Calculated properties

Formula  Symmetry  Case  Method  Remark  Result
Hf$_{2}$Ni$_{4}$ZnGa  P-3m1  -0.8% uniaxial strain along [1-100]  mBEEF  -  electronic DOS in a window of about ±0.2 eV centered on the Fermi energy 0.609 states/eV per atom
AuPd$_{2}$CuSn$_{2}$  P3m1  -  WC  -  electronic DOS in a window of about ±0.2 eV centered on the Fermi energy 0.336 states/eV per atom
CaMg$_{2}$Ir  Cmcm  -  DFT (r2SCAN)  -  electronic DOS in a window of about ±0.2 eV centered on the Fermi energy 0.385 states/eV per atom
FePt$_{2}$Ga  I4/mmm  +2% uniaxial strain along [001], other dimensions held  DFT-PBEsol  -  electronic DOS in a window of about ±0.2 eV centered on the Fermi energy 0.782 states/eV per atom; average band velocity magnitude at E$_{F}$ 3.117 10⁵ m/s; spin polarisation near the Fermi level -66.56 %; largest single-site spin moment (m$_{max}$) 2.931 μB; magnetocrystalline anisotropy energy (positive for an easy axis) -0.616 meV atom⁻¹; MCA energy density (+ easy axis, − easy plane) -6.946 MJ/m³
L12 PtCo$_{3}$  -  -  DFT (r2SCAN)  -  electronic DOS in a window of about ±0.2 eV centered on the Fermi energy 0.756 states/eV per atom; spin polarisation near the Fermi level -64.73 %; largest single-site spin moment (m$_{max}$) 2.070 μB
Co$_{4}$Ni$_{3}$Pt  P2/m  -  SCAN+rVV10  -  electronic DOS in a window of about ±0.2 eV centered on the Fermi energy 0.805 states/eV per atom; spin polarisation near the Fermi level -62.70 %; largest single-site spin moment (m$_{max}$) 1.981 μB
In2GaP3  Immm  on the lattice of In2GaAs3  DFT-PBEsol  -  electronic DOS in a window of about ±0.2 eV centered on the Fermi energy 0.615 states/eV per atom
YPd$_{4}$Cu$_{2}$Al  R-3m  -  hybrid DFT (HSE06)  -  electronic DOS in a window of about ±0.2 eV centered on the Fermi energy 0.347 states/eV per atom
Zr2CuAsP  P3m1  at 7.5 GPa  DFT (r2SCAN)  doubtful: the cell may not be fully relaxed  electronic DOS in a window of about ±0.2 eV centered on the Fermi energy 0.498 states/eV per atom
RhAlCu2  Pmm2  -  hybrid DFT (HSE06)  -  electronic DOS in a window of about ±0.2 eV centered on the Fermi energy 0.279 states/eV per atom
TiTaRu2Al4  P4mm  -  DFT (r2SCAN)  -  electronic DOS in a window of about ±0.2 eV centered on the Fermi energy 0.621 states/eV per atom
Mn4FePtCo4  P4mm  -  DFT (r2SCAN)  -  electronic DOS in a window of about ±0.2 eV centered on the Fermi energy 0.822 states/eV per atom; spin polarisation near the Fermi level 29.77 %; VRH shear modulus G 95.82 GPa; aggregate Young's modulus Y (VRH) 243.7 GPa; elastic stiffness constant C$_{11}$ 270.2 GPa; elastic stiffness constant C$_{12}$ 122.0 GPa
Ni$_{5}$Ag$_{4}$  I4/mmm  on the lattice of Pd5Ag4  WC  -  electronic DOS in a window of about ±0.2 eV centered on the Fermi energy 1.352 states/eV per atom; spin polarisation near the Fermi level -71.19 %; largest single-site spin moment (m$_{max}$) 0.626 μB
Zr$_{3}$Se  Cmcm  +3% uniaxial strain along [010]  hybrid DFT (HSE06)  -  electronic DOS in a window of about ±0.2 eV centered on the Fermi energy 0.460 states/eV per atom; elastic strain energy 9.627 meV atom⁻¹; uniaxial stress σ (positive in tension) 4.822 GPa
InGeP  R3m  -  TPSS  -  electronic DOS in a window of about ±0.2 eV centered on the Fermi energy 0.304 states/eV per atom; average band velocity magnitude at E$_{F}$ 7.931 10⁵ m/s
Cd2HgSe3  I4/mmm  -  DFT (r2SCAN)  -  electronic DOS in a window of about ±0.2 eV centered on the Fermi energy 0.315 states/eV per atom
Hf$_{2}$VS$_{5}$Te  P3m1  -  DFT (LDA)  -  electronic DOS in a window of about ±0.2 eV centered on the Fermi energy 0.389 states/eV per atom; spin polarisation near the Fermi level 66.73 %; largest single-site spin moment (m$_{max}$) 1.164 μB
Cu$_{5}$Zn$_{4}$In  P4/mmm  +1.6% uniaxial strain along [110], other dimensions held  DFT-PBEsol  -  electronic DOS in a window of about ±0.2 eV centered on the Fermi energy 0.234 states/eV per atom; elastic strain energy 2.288 meV atom⁻¹; uniaxial stress σ (positive in tension) 3.330 GPa
RuZrWN$_{2}$  R3m  -  SG4  -  electronic DOS in a window of about ±0.2 eV centered on the Fermi energy 0.452 states/eV per atom
CuRhAl$_{4}$  Cmmm  -  DFT-PBEsol  -  electronic DOS in a window of about ±0.2 eV centered on the Fermi energy 0.118 states/eV per atom
IrRu$_{5}$  Cmmm  at 6 GPa  DFT-PBEsol  -  electronic DOS in a window of about ±0.2 eV centered on the Fermi energy 0.947 states/eV per atom
Al$_{4}$BN$_{4}$P  R3m  at 1 GPa  MS-PBEl  -  electronic DOS in a window of about ±0.2 eV centered on the Fermi energy 0.110 states/eV per atom
ReMoS$_{4}$  -  sheet  rSCAN  -  electronic DOS in a window of about ±0.2 eV centered on the Fermi energy 0.592 states/eV per atom
ordered TaMn$_{2}$Ge$_{0.5}$Si$_{0.5}$  P4/mmm  on the lattice of V2Mn4GeSi  DFT (LDA)  -  electronic DOS in a window of about ±0.2 eV centered on the Fermi energy 0.795 states/eV per atom
Fe2NiSn3  Cmmm  -  hybrid DFT (HSE06)  -  electronic DOS in a window of about ±0.2 eV centered on the Fermi energy 0.338 states/eV per atom; spin polarisation near the Fermi level -1.12 %; largest single-site spin moment (m$_{max}$) 2.982 μB
TaV$_{2}$  Cmmm  +1.6% uniaxial strain along [100]  DFT-PBEsol  -  electronic DOS in a window of about ±0.2 eV centered on the Fermi energy 1.612 states/eV per atom; elastic strain energy 1.549 meV atom⁻¹; uniaxial stress σ (positive in tension) 1.937 GPa
CsNa2As  R3m  -  DFT-PBEsol  -  electronic DOS in a window of about ±0.2 eV centered on the Fermi energy 0.251 states/eV per atom; average band velocity magnitude at E$_{F}$ 1.272 10⁵ m/s; E − E(Pmmn) 28.43 meV atom⁻¹
γ-MoNi$_{3}$  -  -  GAM  -  electronic DOS in a window of about ±0.2 eV centered on the Fermi energy 0.880 states/eV per atom
La$_{3}$Mg$_{4}$Y  P4/mmm  on the lattice of Sr3Mg4Y  PBEsol+SOC  -  electronic DOS in a window of about ±0.2 eV centered on the Fermi energy 1.229 states/eV per atom
AgCo$_{3}$Al$_{4}$  P4/mmm  -  DFT (r2SCAN)  -  electronic DOS in a window of about ±0.2 eV centered on the Fermi energy 0.457 states/eV per atom
BaIrSiO$_{6}$  P312  +4.5% shear strain between [0001] and [11-20]  DFT (LDA)  -  electronic DOS in a window of about ±0.2 eV centered on the Fermi energy 0.761 states/eV per atom; spin polarisation near the Fermi level 14.36 %; largest single-site spin moment (m$_{max}$) 0.340 μB
La2PdCuSb2O2  P-4m2  -  DFT-PBEsol  -  electronic DOS in a window of about ±0.2 eV centered on the Fermi energy 0.446 states/eV per atom